First-principles data

| crystal | space group | system | theory | result |
|---|---|---|---|---|
| monoclinic W₇Mo | C2/m | -0.8% [010] uniaxial strain | SevenNet-l3i5 (machine-learned potential) | energy relative to the unstrained cell 0.766 meV/atom; uniaxial stress, positive in tension -1.887 GPa |
| monoclinic CsGaTe₂ | C2/c | -1% (010) biaxial strain | PET-MAD-S 1.6 (machine-learned potential) | energy relative to the unstrained cell 0.805 meV/atom; mean in-plane stress, positive in tension -0.325 GPa |